We ran r2SCAN+rVV10 on tetragonal Cu2ZnTiS4 [I-4] and found that its static dielectric constant is 13.6.
We ran r2SCAN meta-GGA on monoclinic Cs3Na2TaO5 [Cc] and found that its theoretical band gap is 2.96 eV.
When orthorhombic Nb2Pt3InSn2 [Imm2] is calculated with r2SCAN meta-GGA, the volume is 22.7 Å³/atom.
We ran r2SCAN, of the electrons alone, at long wavelengths on monoclinic SrS4O13 [C2/c] and found that its birefringence is 0.051 and its refractive index is 1.505.
We ran HSE06 hybrid DFT on monoclinic Cs3TlF6 [P2_1/c] and found that its theoretical least direct gap is 5.99 eV.
We ran r2SCAN meta-GGA on Mn3GeC [Pm-3m] and found that its density is 6.48 g/cm³, its energy above competing phases is 40 meV/atom, its cohesive energy is 4.33 eV/atom and its states at Fermi level is 0.67 per eV per atom.
When hexagonal Hf3Mo3SiAs2 [P-62m] is calculated with r2SCAN meta-GGA, the magnetic moment is 0.00 μB/atom.
When monoclinic NaLaNb4O12 [Pm] is calculated with r2SCAN meta-GGA, the magnetic moment is 0.00 μB/atom.